{"compound": "Sc2InAl3As6", "space_group": "Pm", "method": "DFT (PBEsol)", "volume per atom [Å³ per atom]": 19.5}